Computed values

With LDA, we obtain for AuS2I in C2221, No. 20 a mean electron effective mass of 0.70 m_e.
With PBEsol, we obtain for La2Cu2CSi2 in C2/m a volume of 17.5 Å³/atom.